DFT results

Q: What does HSE06 ΔSCF give for an O atom (bonded to 1 H at 1.00 Å, 1 Sn at 1.97 Å and 1 Zn at 2.03 Å; bonded to the added H and Sn; 0.6 Å into the amorphous InGaZnO4 from the interface) at Sn on Ga's site with added H (charge +2; 0.5 Å into the amorphous InGaZnO4 from the interface) in a stack of amorphous Al2O3 on amorphous InGaZnO4 (remark: atoms' shifts narrowly missed their lab check; one small model of the interface; includes a wider rearrangement of the stack; atoms move off their sites)?
A: The O 1s BE shift vs. the same atom without the defect is 1.34 eV.

Task: estimate the r2SCAN ΔSCF on r2SCAN+rVV10 geometries result for an O atom (in Cl3HHfLaO2; bonded to H and La; accepting an H bond from O) of the adsorbed product of the step La-O-H* + HfCl4 → La-O-HfCl3* + HCl (earlier: LaCp3 binds at O-H and loses Cp as CpH, then H2O replaces the grafted group's Cp with OH, releasing CpH (twice)) on (101) face of alpha-cristobalite SiO$_2$ carrying 4.9 hydroxyls per square nanometre as single silanols (adsorbed at an areal density of 0.61/nm²) (remark: not checked against measurements; the product may have lower forms).
Answer: O 1s binding energy shift relative to O bonded to 2 H in gas-phase H$_2$O -3.52 eV, ΔBE_initial(O 1s) vs. O bonded to 2 H in H$_2$O(g) -0.89 eV and core-hole screening part of the O 1s CLS relative to O coordinated to 2 H in an isolated H$_2$O molecule -2.63 eV

Q: What does HSE06 ΔSCF on r2SCAN geometries give for an O atom (of a hydroxyl; neighbours Ga at 1.87 Å (which has 4 O), In at 2.13 Å (5 O); H at 1.001 Å; 1.0 Å from the defect) at interstitial H (charge +1; as a hydroxyl; nearest metals In at 2.5 Å, Ga at 2.5 Å, In at 2.6 Å, Ga at 3.0 Å and Ga at 3.0 Å) in non-crystalline In–Ga–Zn oxide with [In]:[Ga]:[Zn] = 1:2:1 (remark: a learned potential made the glass; includes a lasting rearrangement of the glass; without the cell's charged background, about 0.2 eV higher per unit of positive charge)?
A: The O 1s XPS binding energy shift vs. the mean over O atoms in the defect-free film is 1.29 eV.

Q: What does r2SCAN ΔSCF on HSE06 geometries give for an O atom (bonded to 2 Si at 1.60 to 1.61 Å with an angle of 146°; 3.8 Å from the defect's centre; 5.6 Å into the amorphous SiO2 from the interface) at interstitial H (charge -1; 4.3 Å into the amorphous SiO2 from the interface) in a stack of SiO2 on Si0.75Ge0.25(001) strained to Si (remark: atoms' shifts narrowly missed their lab check; one small model of the interface; the alloy is an ordered stand-in)?
A: The O 1s BE shift vs. the same atom without the defect is -0.60 eV.

Q: What does LAK ΔSCF on r2SCAN geometries give for an O atom (neighbours Ga at 1.89 Å (which has 4 O), Zn at 2.06 Å (4 O), Zn at 2.08 Å (3 O), In at 2.17 Å (5 O); 2.83 Å from the defect) at interstitial H (charge -1; as H on metal; nearest metals Zn at 1.6 Å, Zn at 1.7 Å, Zn at 3.0 Å, Ga at 3.1 Å and Zn at 3.2 Å) in InGaZnO$_4$ with an amorphous structure (remark: not checked against measurements; a learned potential made the glass; usually not the lowest form at this charge; without the cell's charged background, about 0.2 eV higher per unit of positive charge)?
A: The O 1s XPS binding energy shift vs. the mean over O atoms in the defect-free film is 0.29 eV.

Task: estimate the r2SCAN ΔSCF result for an O atom (neighbours Zn at 2.04 Å (which has 4 O), Zn at 2.05 Å (4 O), In at 2.11 Å (5 O), In at 2.16 Å (5 O); 2.51 Å from the defect) at an O vacancy holding two H (charge 0; as two H on metals; the missing O was bonded to 3 In and 1 Zn; nearest metals In at 2.0 Å, In at 2.5 Å, Zn at 2.5 Å, In at 2.7 Å and In at 2.8 Å) in non-crystalline In–Ga–Zn oxide with [In]:[Ga]:[Zn] = 5:1:3 (remark: not checked against measurements; a learned potential made the glass; includes a lasting rearrangement of the glass).
Answer: O 1s XPS binding energy shift vs. the mean over O atoms in the defect-free film 0.21 eV

Q: What does LAK ΔSCF on r2SCAN geometries give for an O atom (neighbours Ga at 1.84 Å (which has 4 O), Zn at 1.98 Å (4 O), Zn at 2.04 Å (4 O), Zn at 2.21 Å (4 O)) in amorphous Ga-Zn oxide (Ga:Zn = 1:1) (defect-free, quenched sample 1) (remark: not checked against measurements; a learned potential made the glass)?
A: The O 1s XPS binding energy shift vs. the mean over O atoms in the defect-free film is 0.07 eV.

Task: estimate the LAK ΔSCF on r2SCAN geometries result for an O atom (neighbours Ga at 1.83 Å (which has 4 O), Ga at 1.96 Å (6 O), In at 2.16 Å (6 O)) in non-crystalline In-Ga oxide of metal composition In:Ga = 2:1 (sample 2, generated by quenching, no defect introduced) (remark: not checked against measurements; a learned potential made the glass).
Answer: O 1s XPS binding energy shift vs. the mean over O atoms in the defect-free film 0.63 eV

Task: estimate the PBEsol ΔSCF on r2SCAN geometries result for Li at an interstitial site in monoclinic HfO$_2$ (No. 14) (charge +1, atom: O with 1 Li at 1.81 Å and 3 Hf at 2.11 to 2.16 Å, 1.8 Å from the defect) (remark: such values missed their lab check).
Answer: O 1s BE shift referenced to the same crystallographic site in the pristine host 0.44 eV and O 1s core-level binding energy shift relative to the average over O sites in the perfect crystal 0.20 eV

Q: What does r2SCAN ΔSCF give for an O atom (neighbours Zn at 1.98 Å (which has 5 O), In at 2.06 Å (5 O), In at 2.18 Å (5 O); 3.78 Å from the defect) at an O vacancy holding one H (charge -1; as H on metal; the missing O was bonded to 3 In; nearest metals In at 1.5 Å, In at 2.2 Å, Ga at 2.5 Å, In at 2.7 Å and In at 3.5 Å) in non-crystalline In–Ga–Zn oxide with [In]:[Ga]:[Zn] = 3:1:2 (remark: not checked against measurements; a learned potential made the glass; it may ionize in a larger cell; metals trap two of the electrons, and in HSE06 such forms are almost never as stable as charge +1; includes a lasting rearrangement of the glass; without the cell's charged background, about 0.2 eV higher per unit of positive charge)?
A: The O 1s XPS binding energy shift vs. the mean over O atoms in the defect-free film is -0.89 eV.

Task: estimate the r2SCAN ΔSCF on HSE06 geometries result for an O atom (bonded to 1 Al at 1.70 Å and 1 Hf at 1.90 Å with an angle of 147°; 1.5 Å from the defect's centre; 0.4 Å into the amorphous Al2O3 from the interface) at an O vacancy (charge +2; 0.5 Å into the amorphous Al2O3 from the interface) in a stack of amorphous HfO2 on amorphous Al2O3 (remark: atoms' shifts narrowly missed their lab check; one small model of the interface; includes a wider rearrangement of the stack).
Answer: O 1s BE shift vs. the same atom without the defect -0.06 eV

Q: What does PBEsol ΔSCF on r2SCAN+rVV10 geometries give for an O atom (in C4MoO4; bonded to C and Mo) of reacted Mo(CO)6 (split into C4MoO4 (on Rh) and 2 × CO (on Rh)) on clean Rh(111) surface (adsorbed at an areal density of 1.01/nm²) (remark: not checked against measurements; other products may be lower)?
A: The O 1s XPS chemical shift (work function of the adsorbate-free surface added) from O bound to C in gas-phase molybdenum hexacarbonyl is -3.52 eV.

Task: estimate the r2SCAN ΔSCF result for an O atom (neighbours Zn at 1.98 Å (which has 4 O), Zn at 1.98 Å (4 O), Zn at 2.04 Å (4 O), In at 2.09 Å (5 O); 3.14 Å from the defect) at an O vacancy holding one H (charge +1; as H on metal; the missing O was bonded to 1 In, 1 Ga and 1 Zn; nearest metals Zn at 1.8 Å, Ga at 2.0 Å, In at 2.7 Å, Zn at 3.3 Å and Zn at 3.4 Å) in non-crystalline In–Ga–Zn oxide with [In]:[Ga]:[Zn] = 5:1:6 (remark: not checked against measurements; a learned potential made the glass; without the cell's charged background, about 0.2 eV higher per unit of positive charge).
Answer: O 1s XPS binding energy shift vs. the mean over O atoms in the defect-free film 0.03 eV

Task: estimate the r2SCAN ΔSCF on HSE06 geometries result for an O atom (bonded to 2 Si at 1.61 to 1.68 Å with an angle of 131°; 3.1 Å from the defect's centre; 1.5 Å into the amorphous SiO2 from the interface) at a Si dangling bond (backed by three Si, a centre of the Pb family) (charge -1; 0.7 Å into the Si from the interface) in a stack of model 3 of the SiO$_2$/Si(001) interface (remark: atoms' shifts narrowly missed their lab check; one small model of the interface).
Answer: O 1s BE shift vs. the same atom without the defect -0.69 eV

Task: estimate the HSE06 ΔSCF on r2SCAN geometries result for an O atom (neighbours Ga at 1.92 Å (which has 4 O), In at 2.12 Å (5 O), In at 2.15 Å (5 O); 2.53 Å from the defect) at an O vacancy (charge 0; the missing O was bonded to 3 Ga; nearest metals Ga at 1.5 Å, Ga at 1.7 Å, Ga at 2.5 Å, In at 3.0 Å and Ga at 3.3 Å) in non-crystalline In-Ga oxide of metal composition In:Ga = 1:1 (remark: not checked against measurements; a learned potential made the glass).
Answer: O 1s XPS binding energy shift vs. the mean over O atoms in the defect-free film -0.31 eV

Q: What does LAK ΔSCF on r2SCAN geometries give for an O atom (neighbours Zn at 1.96 Å (which has 5 O), Zn at 2.05 Å (5 O), Zn at 2.05 Å (5 O), In at 2.11 Å (6 O)) in amorphous In-Ga-Zn oxide (In:Ga:Zn = 1:3:2) (defect-free, quenched sample 3) (remark: not checked against measurements; a learned potential made the glass)?
A: The O 1s XPS binding energy shift vs. the mean over O atoms in the defect-free film is -0.47 eV.